Simulation summary

Calculations on the etch step (*Ge)2(*GeH)Ge(OH) + HBr(g) → (*Ge)2(*GeH)GeBr + H2O(g) (HBr replacing OH) on Ge(100)-(2×1) surface with one OH and one H per dimer (all OH on the same side of the dimer row) (the Ge whose 1.80 Å bond is severed, initially bonded to O (1.80 Å) and Ge (2.44, 2.45, 2.52 Å), simulation cell of 1.28 nm²) with transition-state theory on RPBE//r2SCAN+rVV10 (remark: r2SCAN+rVV10 missed its lab check on barriers; a higher saddle may lie on the way; the saddle covers only a later part of the step) yield a log10 of the elementary-step rate per free surface site in s⁻¹ from the gas at p = 1 Torr and T = 600 °C of 2.7.